DFT results

Zn2MnO3 (Cmc21) by DFT-r2SCAN → density 5.28 g cm⁻³, energy relative to competing phases 17 meV atom⁻¹, E_coh 4.16 eV/atom
Tl4VCl6 (Im-3m) by r2SCAN+U+rVV10 → formation energy per atom -1.21 eV/atom
LuAlF6 (Fm-3m) by r2SCAN0 → theoretical minimum direct band gap 10.78 eV, density 4.37 g cm⁻³, energy relative to competing phases 29 meV atom⁻¹
CuSeS (P213) by DFT-PBE → formation energy per atom -0.07 eV/atom
GdAlF6 (Fm-3m) by DFT-r2SCAN → total magnetic moment per atom 0.88 μ_B/atom
Ti2MnSi2 (P4/mbm) by DFT-r2SCAN → bulk modulus 136 GPa, G 100 GPa, Young's modulus 241 GPa
AgBS2 (I-42d) by HSE06, on the structure from HSEsol, of the electrons alone, at long wavelengths → n (HSE06) 2.571, HSE06 birefringence 0.111
KV(SO4)2 (R-3) by r2SCAN+U (remark: the magnetic order is undecided) → maximum magnetic moment on an individual atom 1.58 μ_B, magnetisation μ0M 0.15 T, energy advantage of parallel spin alignment over the best alternative arrangement 0.0 meV per magnetic atom
FeScF6 (Fm-3m) by DFT-HSE06 → formation energy per atom -3.44 eV/atom
Cs2CrI4 (P21/m) by DFT-PBE → maximum magnetic moment on an individual atom 3.51 μ_B, magnetisation μ0M 0.13 T, energy advantage of parallel spin alignment over the best alternative arrangement 0.0 meV per magnetic atom
Mn2NiAuSb2 (P3m1) by DFT-r2SCAN → density 8.74 g cm⁻³, energy relative to competing phases 139 meV atom⁻¹, E_coh 3.44 eV/atom, N(EF) 0.28 per eV per atom
BaPdTiS3 (Cmcm) by DFT-r2SCAN → mean atomic volume 20.7 Å³/atom
Cs2Li2ZrSe4 (C222) by diffusion Monte Carlo on cohesion (with LDA's fixed nodes) → DMC cohesive energy 3.91 eV/atom
ScHBrCl (P63mc) by r2SCAN+rVV10 → formation energy per atom -1.71 eV/atom
Ta3Os (Pm-3n) by PBEsol, quasi-harmonic to first order → αL (directional mean, 300 K, PBEsol) 5.3 ppm/K, average linear thermal expansion coefficient from 300 to 1000 K calculated with PBEsol 5.5 ppm/K, mode-averaged Grüneisen parameter at 300 K calculated with the PBEsol functional 1.72
YFe4Ni8 (I4/mmm) by DFT-r2SCAN → density 8.18 g cm⁻³, energy relative to competing phases 19 meV atom⁻¹, E_coh 4.79 eV/atom, N(EF) 0.67 per eV per atom